DFT results

| formula | symmetry | case | functional | remark | theoretical bandgap energy [eV] |
|---|---|---|---|---|---|
| ordered Hf₀.₅Zr₀.₂₅Ti₀.₂₅Se₂ | C2/m, #12 | - | HSE06+D3 | - | 0.72 |
| RbLi₂BiCl₆(112̄0) surface | R3̄, #148 | 9.9 Å film | HSE06 | doubtful: the cell's symmetry or starting geometry may have kept it from a lower structure | 4.38 |